{"formula": "TiGe2O6", "sg": "Pnnm", "xc": "r2SCAN", "computed electronic band gap [eV]": 1.83}